Simulation summary

PBEsol predicts that Bi substituting for Nb in HfNbO4 (P-4m2) (1 in 4) (remark: doubtful) has a N(E) within ~0.4 eV of EF of 0.292 states/eV per atom.
PBEsol predicts that a neutral Nb vacancy in A15 Nb3Ge (Pm-3n) (32-atom cell, Nb-rich) has a formation energy E_f of 1.97 eV.
rev-vdW-DF2 predicts that LaAsI6 (R3) has a mh* (harmonic average over directions) of 1.784 mₑ.
r²SCAN predicts that the orthorhombic zinc orthostannate (010) surface (Pbam) (9.7 Å film) has a mean distance to the closest neighbouring atom of 1.936 angstrom, a film thickness t from the outermost nuclear positions of 7.433 angstrom and a minimum nearest-neighbour distance of 1.872 angstrom.
PBEsol+D3(BJ) gives the tetragonal SrCu2Sb2 (100) surface (P4/nmm) (9.1 Å film) a N(E) within ~0.2 eV of EF of 0.440 states/eV per atom.
PBE predicts that the (10-10) surface of ZnTe (P6422) (9.9 Å film) (remark: doubtful: it includes the strain energy of another functional's geometry) has a γ_surf of 0.32 J/m². As measured, ZnTe (F-43m) has a surface energy of 0.56 J/m² ((110) face, fracture energy, fracture experiments).
r²SCAN gives orthorhombic AlInGa6Sb6As2 (Imm2) an avg. distance from Al to its 4 NNs of 2.630 angstrom.
PBEsol gives a substitutional Bi impurity at the Te site (site 2 of 2) in trigonal Zn2STe (P3m1) (1 in 8) a cell parameter a of 4.030 angstrom, a c-axis lattice parameter of 13.38 angstrom, a mean dopant-site bond length (CN = 4) of 2.611 angstrom and a ΔV_atom/V_atom of 0.137 %.